## monoclinic CaTi2S4 (C2/m)
DFT-HSE06 results
calculated band gap: 0.91 eV

## FeI2 (C2/m)
DFT-HSE06 results
calculated band gap: 2.93 eV

## monoclinic Ca3TaO6 (C2/m)
DFT-HSE06 results
calculated band gap: 0.13 eV

## cubic RhSbS (P2_13)
GW (G0W0 from r²SCAN) results
calculated band gap: 1.35 eV